Q: What does DFT (r2SCAN) give for tetragonal MgCuIn (space group I4mm) (remark: doubtful)?
A: The mean Fermi velocity is 9.985 10⁵ m/s.